At the PBEsol+DMFT level, a neutral Li vacancy in MnLiAsO$_5$ (No. 2) (calculated in a cell of 32 atoms) shows a highest long-lived on-site d-electron moment in the paramagnetic (PM) phase of 2.859 μB and a largest instantaneous d-shell magnetic moment of 3.081 μB.
At the PBEsol+DMFT level, a neutral Te vacancy (next to 1 Sn and 3 V) in SnCrV$_3$Te$_8$ (No. 160) (calculated in a cell of 26 atoms) shows a highest long-lived on-site d-electron moment in the paramagnetic (PM) phase of 3.506 μB and a largest instantaneous d-shell magnetic moment of 3.697 μB.
At the PBEsol+DMFT level, the (100) surface of Co2Al (Cmmm) (6.0 Å film) shows a highest long-lived on-site d-electron moment in the paramagnetic (PM) phase of 1.337 μB, a largest instantaneous d-shell magnetic moment of 1.776 μB and a quasiparticle mass renormalization of 2.859.
At the PBEsol+DMFT level, Rh$_2$Mn$_3$Se$_8$ (No. 12) (remark: not the ground state) shows a highest long-lived on-site d-electron moment in the paramagnetic (PM) phase of 4.404 μB and a largest instantaneous d-shell magnetic moment of 4.458 μB.
At the PBEsol+DMFT level, BaNiO3 (P63mc) shows a highest long-lived on-site d-electron moment in the paramagnetic (PM) phase of 0.019 μB and a largest instantaneous d-shell magnetic moment of 1.181 μB.
At the PBEsol+DMFT level, VSb$_3$Rh$_{12}$ (No. 229) shows a highest long-lived on-site d-electron moment in the paramagnetic (PM) phase of 0.043 μB, a largest instantaneous d-shell magnetic moment of 1.822 μB and a quasiparticle mass renormalization of 1.161.
According to PBEsol+DMFT, a (001)-oriented surface of AgPdF$_4$ (No. 14) (5.6 Å thin film) has a highest long-lived on-site d-electron moment in the paramagnetic (PM) phase of 1.012 μB and a largest instantaneous d-shell magnetic moment of 1.223 μB.
At the PBEsol+DMFT level, Ga$_5$Al$_3$Co$_4$ (No. 215) shows a highest long-lived on-site d-electron moment in the paramagnetic (PM) phase of 0.142 μB, a largest instantaneous d-shell magnetic moment of 1.333 μB and a quasiparticle mass renormalization of 1.294.
At the PBEsol+DMFT level, Al$_5$Cu$_2$NiCoRu (No. 38) shows a highest long-lived on-site d-electron moment in the paramagnetic (PM) phase of 0.228 μB, a largest instantaneous d-shell magnetic moment of 1.348 μB and a quasiparticle mass renormalization of 1.257.
According to PBEsol+DMFT, TiNiLa$_2$O$_6$ (No. 148) (remark: not the ground state) has a highest long-lived on-site d-electron moment in the paramagnetic (PM) phase of 1.842 μB and a largest instantaneous d-shell magnetic moment of 1.891 μB.
According to PBEsol+DMFT, TiAuZnGa (P-1) has a highest long-lived on-site d-electron moment in the paramagnetic (PM) phase of 0.262 μB, a largest instantaneous d-shell magnetic moment of 1.699 μB and a quasiparticle mass renormalization of 1.202.
According to PBEsol+DMFT, MnC2N2S2 (P-1) has a highest long-lived on-site d-electron moment in the paramagnetic (PM) phase of 4.739 μB and a largest instantaneous d-shell magnetic moment of 4.767 μB.
At the PBEsol+DMFT level, a neutral N vacancy (site 3 of 6) in CrTi$_3$Zr$_2$N$_6$ (No. 38) (calculated in a cell of 24 atoms) shows a highest long-lived on-site d-electron moment in the paramagnetic (PM) phase of 2.385 μB and a largest instantaneous d-shell magnetic moment of 2.836 μB.
According to PBEsol+DMFT, SnMnFe$_2$N (No. 123) has a highest long-lived on-site d-electron moment in the paramagnetic (PM) phase of 1.820 μB and a largest instantaneous d-shell magnetic moment of 2.569 μB.
According to PBEsol+DMFT, CoGeO3 (C2/c) has a highest long-lived on-site d-electron moment in the paramagnetic (PM) phase of 2.882 μB and a largest instantaneous d-shell magnetic moment of 2.904 μB.
At the PBEsol+DMFT level, Pb substituting for As in BaLaNi2As2 (P-3m1) (1 in 8) shows a highest long-lived on-site d-electron moment in the paramagnetic (PM) phase of 0.159 μB and a largest instantaneous d-shell magnetic moment of 0.982 μB.
At the PBEsol+DMFT level, a thin (110)-oriented layer of AlCo$_2$Ru (~8 Å thick) shows a highest long-lived on-site d-electron moment in the paramagnetic (PM) phase of 1.013 μB, a largest instantaneous d-shell magnetic moment of 1.620 μB and a quasiparticle mass renormalization of 2.606.
At the PBEsol+DMFT level, BaNi2Zn3 (Cmcm) shows a highest long-lived on-site d-electron moment in the paramagnetic (PM) phase of 0.048 μB, a largest instantaneous d-shell magnetic moment of 0.906 μB and a quasiparticle mass renormalization of 1.142.
According to PBEsol+DMFT, Pb substituting for Al (13-fold site) in Al$_3$FeMn$_2$ (No. 123) (on 1 of 12 sublattice sites) has a highest long-lived on-site d-electron moment in the paramagnetic (PM) phase of 2.790 μB and a largest instantaneous d-shell magnetic moment of 3.126 μB.
At the PBEsol+DMFT level, AlCo$_4$W (No. 164) shows a highest long-lived on-site d-electron moment in the paramagnetic (PM) phase of 0.389 μB and a largest instantaneous d-shell magnetic moment of 1.480 μB.
At the PBEsol+DMFT level, Hf substituting for vanadium (site 1 of 2) in SnV$_2$ZrSe$_8$ (No. 10) (on 1 of 4 sublattice sites) shows a highest long-lived on-site d-electron moment in the paramagnetic (PM) phase of 1.509 μB and a largest instantaneous d-shell magnetic moment of 2.159 μB.
At the PBEsol+DMFT level, Sn$_2$Al$_2$GaRhSc$_3$ (No. 38) shows a highest long-lived on-site d-electron moment in the paramagnetic (PM) phase of 0.000 μB, a largest instantaneous d-shell magnetic moment of 1.163 μB and a quasiparticle mass renormalization of 1.009.
According to PBEsol+DMFT, orthorhombic RuB$_2$ has a highest long-lived on-site d-electron moment in the paramagnetic (PM) phase of 0.047 μB, a largest instantaneous d-shell magnetic moment of 1.503 μB and a quasiparticle mass renormalization of 1.072.
At the PBEsol+DMFT level, VZr$_3$S$_8$ (No. 166) shows a highest long-lived on-site d-electron moment in the paramagnetic (PM) phase of 1.031 μB, a largest instantaneous d-shell magnetic moment of 1.895 μB and a quasiparticle mass renormalization of 1.866.
According to PBEsol+DMFT, Co$_7$Nb$_2$ (No. 12) has a highest long-lived on-site d-electron moment in the paramagnetic (PM) phase of 0.410 μB, a largest instantaneous d-shell magnetic moment of 1.748 μB and a quasiparticle mass renormalization of 1.599.
At the PBEsol+DMFT level, NiPrGe$_2$ (No. 63) shows a highest long-lived on-site d-electron moment in the paramagnetic (PM) phase of 0.046 μB, a largest instantaneous d-shell magnetic moment of 0.984 μB and a quasiparticle mass renormalization of 1.097.
At the PBEsol+DMFT level, P substituting for As (next to 6 Hf) in HfMnAs$_2$ (No. 164) (25% P-doped) shows a highest long-lived on-site d-electron moment in the paramagnetic (PM) phase of 3.046 μB and a largest instantaneous d-shell magnetic moment of 3.305 μB.
At the PBEsol+DMFT level, a (100)-oriented surface of MnRbSe$_2$ (No. 119) (5.9 Å thin film) shows a highest long-lived on-site d-electron moment in the paramagnetic (PM) phase of 4.339 μB and a largest instantaneous d-shell magnetic moment of 4.395 μB.
At the PBEsol+DMFT level, a (100)-oriented surface of Ag$_3$MnSe$_4$ (No. 121) (8.8 Å thin film) shows a highest long-lived on-site d-electron moment in the paramagnetic (PM) phase of 3.860 μB and a largest instantaneous d-shell magnetic moment of 3.990 μB.
At the PBEsol+DMFT level, Se substituting for S (site 4 of 4) in MnSb2S4 (P-1) (1 in 16) (remark: not the ground state) shows a highest long-lived on-site d-electron moment in the paramagnetic (PM) phase of 4.763 μB and a largest instantaneous d-shell magnetic moment of 4.788 μB.
According to PBEsol+DMFT, Ge substituting for Fe in tetragonal Fe$_2$B (on 1 of 16 sublattice sites) has a highest long-lived on-site d-electron moment in the paramagnetic (PM) phase of 1.188 μB and a largest instantaneous d-shell magnetic moment of 2.064 μB.
According to PBEsol+DMFT, P substituting for B in AlB2-type CrB$_2$ (25% P-doped) has a highest long-lived on-site d-electron moment in the paramagnetic (PM) phase of 1.247 μB and a largest instantaneous d-shell magnetic moment of 2.327 μB.